Simulation summary

Ca3LaY3Te8 (R-3m), W substituting for Y, 1 in 6 by HSE => electronic DOS in a window of about ±0.4 eV centered on the Fermi energy 0.281 states/eV per atom
ZrPd14Au (P4/mmm), neutral palladium-site vacancy (site 5 of 5), 32-atom simulation cell by HSE => electronic DOS in a window of about ±0.4 eV centered on the Fermi energy 0.765 states/eV per atom
Zr2Ti4CrN7 (I4/mmm), manganese-for-titanium substitution (site 1 of 2), with 25% manganese by r²SCAN+rVV10 (remark: not the ground state) => electronic DOS in a window of about ±0.4 eV centered on the Fermi energy 0.347 states/eV per atom, spin polarization near the Fermi level 3.33 %, net magnetic moment of the simulation cell (spin only) 6.899 Bohr magnetons, maximum local spin moment 3.832 Bohr magnetons
La3Ir2 (R-3), Gd substituting for La (14-fold site), 1 in 18 by TM => electronic DOS in a window of about ±0.4 eV centered on the Fermi energy 0.793 states/eV per atom, spin polarization near the Fermi level 0.81 %, net magnetic moment of the simulation cell (spin only) 7.207 Bohr magnetons, maximum local spin moment 6.806 Bohr magnetons
W2TiVO8 (Imm2), neutral interstitial oxygen, 36-atom simulation cell by r²SCAN => electronic DOS in a window of about ±0.4 eV centered on the Fermi energy 0.311 states/eV per atom, spin polarization near the Fermi level 13.36 %, net magnetic moment of the simulation cell (spin only) 6.606 Bohr magnetons
HfZr4TiN6 (P3m1), selenium-for-nitrogen substitution (site 1 of 6), 1 of 18 replaced by r²SCAN+rVV10 => electronic DOS in a window of about ±0.4 eV centered on the Fermi energy 0.337 states/eV per atom
HfGa2-type TiAl2, manganese-for-aluminum substitution (next to 6 Al and 6 Ti), with 6.25% manganese by GGA-PBEsol => electronic DOS in a window of about ±0.4 eV centered on the Fermi energy 0.542 states/eV per atom, spin polarization near the Fermi level -6.90 %, net magnetic moment of the simulation cell (spin only) 1.836 Bohr magnetons, maximum local spin moment 2.261 Bohr magnetons
NbSiC2 (Pmn21), neutral C vacancy (next to 3 Nb and 1 Si), 32-atom cell by HSE => electronic DOS in a window of about ±0.4 eV centered on the Fermi energy 0.266 states/eV per atom
ZrFe5Ga7 (C2), neutral gallium-site vacancy (next to 6 Fe, 7 Ga and 1 Zr), 26-atom simulation cell by r²SCAN+rVV10 => electronic DOS in a window of about ±0.4 eV centered on the Fermi energy 0.473 states/eV per atom, spin polarization near the Fermi level -22.17 %, net magnetic moment of the simulation cell (spin only) 21.05 Bohr magnetons, maximum local spin moment 2.687 Bohr magnetons
Sr2Cu7AgAs4 (Cc), far configuration by AM05 => electronic DOS in a window of about ±0.4 eV centered on the Fermi energy 0.254 states/eV per atom
Ti4AlSiC2 (P-6m2), neutral interstitial carbon, 32-atom simulation cell by vdW-DF-cx => electronic DOS in a window of about ±0.4 eV centered on the Fermi energy 0.442 states/eV per atom
Sn4S5Te3 (Pm) by r²SCAN => electronic DOS in a window of about ±0.4 eV centered on the Fermi energy 0.130 states/eV per atom
W5Mo (P4/mmm), vanadium-for-tungsten substitution (site 3 of 3), 1 of 20 replaced by HSE => electronic DOS in a window of about ±0.4 eV centered on the Fermi energy 0.340 states/eV per atom
Heusler Co2FeSi, tin-for-iron substitution, with 25% tin by GGA-PBEsol => electronic DOS in a window of about ±0.4 eV centered on the Fermi energy 0.924 states/eV per atom, spin polarization near the Fermi level -55.77 %, net magnetic moment of the simulation cell (spin only) 17.19 Bohr magnetons, maximum local spin moment 2.813 Bohr magnetons
Sc3FeSi3 (C2/m) by mBEEF => electronic DOS in a window of about ±0.4 eV centered on the Fermi energy 0.582 states/eV per atom
MoPt3 (P6_3/mmc) by r²SCAN => electronic DOS in a window of about ±0.4 eV centered on the Fermi energy 0.733 states/eV per atom, Hill shear modulus 106.0 GPa, E_VRH 283.0 GPa, C11 452.6 GPa, C12 224.3 GPa, C13 186.5 GPa
V3Cr4 (R3m) by HSE => electronic DOS in a window of about ±0.4 eV centered on the Fermi energy 0.546 states/eV per atom
1T-NbS2 by HSE06+D3(BJ) => electronic DOS in a window of about ±0.4 eV centered on the Fermi energy 0.445 states/eV per atom
Mn5FeGe3 (P6_3/mcm), neutral germanium-site vacancy, 36-atom simulation cell by optB86b-vdW => electronic DOS in a window of about ±0.4 eV centered on the Fermi energy 0.948 states/eV per atom, spin polarization near the Fermi level -11.74 %, net magnetic moment of the simulation cell (spin only) 62.47 Bohr magnetons, maximum local spin moment 3.003 Bohr magnetons
ScMnRh2 (Fm-3m) by r²SCAN => electronic DOS in a window of about ±0.4 eV centered on the Fermi energy 0.413 states/eV per atom, spin polarization near the Fermi level 21.37 %, maximum local spin moment 4.037 Bohr magnetons
Cd2ZnNAs (P2_1/m) by GGA-PBEsol => electronic DOS in a window of about ±0.4 eV centered on the Fermi energy 0.191 states/eV per atom
V3Al (Pm-3n) by DFT-LDA => electronic DOS in a window of about ±0.4 eV centered on the Fermi energy 1.500 states/eV per atom, maximum local spin moment 0.000 Bohr magnetons
TiCoSi (P-62m), vanadium-for-titanium substitution, 1 of 9 replaced by HSE => electronic DOS in a window of about ±0.4 eV centered on the Fermi energy 0.311 states/eV per atom, spin polarization near the Fermi level -1.58 %, net magnetic moment of the simulation cell (spin only) 10.66 Bohr magnetons, maximum local spin moment 1.600 Bohr magnetons
ScFeSi (P4/nmm), neutral scandium-site vacancy, 24-atom simulation cell by r²SCAN => electronic DOS in a window of about ±0.4 eV centered on the Fermi energy 0.677 states/eV per atom
Ca2Ir4InGe3 (P-4m2), As substituting for Ge (4-fold site), 16.7% As by AM05+SOC => electronic DOS in a window of about ±0.4 eV centered on the Fermi energy 0.444 states/eV per atom
Y2RhSi3 (P6_3/mmc), zirconium-for-yttrium substitution (next to 12 Si), 1 of 8 replaced by vdW-DF3-opt2 => electronic DOS in a window of about ±0.4 eV centered on the Fermi energy 0.316 states/eV per atom
CaMg8Al4 (C2/m) by r²SCAN => electronic DOS in a window of about ±0.4 eV centered on the Fermi energy 0.370 states/eV per atom
RhPt3Al4 (R3), neutral Rh-on-Pt antisite, 32-atom cell by HSE => electronic DOS in a window of about ±0.4 eV centered on the Fermi energy 0.376 states/eV per atom
IrSn2 (Fm-3m), beryllium-for-tin substitution, with 12.5% beryllium by MS-B86bl => electronic DOS in a window of about ±0.4 eV centered on the Fermi energy 0.489 states/eV per atom
TaW2Mo (P4mm), neutral Mo vacancy, 32-atom cell by r²SCAN+D3(BJ)-ATM => electronic DOS in a window of about ±0.4 eV centered on the Fermi energy 0.530 states/eV per atom
Au2InSn3 (P-6m2), zinc-for-gold substitution (next to 1 Au, 1 In and 6 Sn), 1 of 12 replaced by r²SCAN => electronic DOS in a window of about ±0.4 eV centered on the Fermi energy 0.415 states/eV per atom
Ge4Si11C (Cm) by DFT-LDA => electronic DOS in a window of about ±0.4 eV centered on the Fermi energy 0.061 states/eV per atom